First-principles data

| Crystal | Space group | Case | Method | Remark | Result | lab value |
|---|---|---|---|---|---|---|
| ThRhGe | P-6m2, #187 | - | DFT-r2SCAN | - | formation energy -1.0 eV/atom | - |
| KMnVO4 | Cmcm, #63 | - | r2SCAN+U | - | formation energy -2.3 eV/atom | - |
| La4O4SeS | C2/c, #15 | - | DFT-PBE | - | volume 20 Å³/atom | - |
| Li11Mn2Rh7O20 | P-1 | - | r2SCAN+U | the magnetic order is undecided | largest atomic moment 2.67 μB; magnetisation 0.00 T; lead of parallel spins over the best other order -1 meV per magnetic atom | - |
| CrWCl6 | R3, #146 | - | r2SCAN+U+rVV10 | - | volume 23 Å³/atom | - |
| AlVO4 | P-1 | element: Li | DFT-r2SCAN | - | mean voltage of filling it with Li 1.75 V; capacity on filling it with Li 62 mAh/g | - |
| GdTi3Te6 | R-3, #148 | - | DFT-r2SCAN | - | formation energy -1.0 eV/atom | - |
| Cd2AsCl | P-4m2, #115 | - | DFT-r2SCAN | - | volume 29 Å³/atom | - |
| Sc2Mg3Zn7 | P-3m1, #164 | - | DFT-r2SCAN | - | bulk modulus 73 GPa | - |
| Th2AsN2 | C2/m, #12 | - | DFT-r2SCAN | - | net magnetic moment 0.0 μB/atom | - |
| NiAs-type VS | P63/mmc | no spin | DFT-r2SCAN | - | density 5.21 g/cm³; cohesive energy 4.82 eV/atom; states at Fermi level 0.73 per eV per atom | VS (hexagonal, P63/mmc): density 4.89 g/cm³ (theoretical density) |
| NaMoSe2 | P-1, #2 | - | HSEsol | - | calculated least direct gap 1.24 eV; density 6.03 g/cm³; energy above competing phases 66 meV/atom | - |
| SrAg5 | P6/mmm | - | DFT-r2SCAN | - | formation energy -0.2 eV/atom | - |
| NaTlTe2 | I-42d, #122 | - | r2SCAN+rVV10 | - | density 5.17 g/cm³; energy above competing phases 103 meV/atom; cohesive energy 2.59 eV/atom | - |
| SrBe2N2 | I4/mcm | - | DFT-r2SCAN | - | calculated least direct gap 2.46 eV | - |
| NaInSeS | R3m, #160 | - | DFT-r2SCAN | - | formation energy -1.1 eV/atom | - |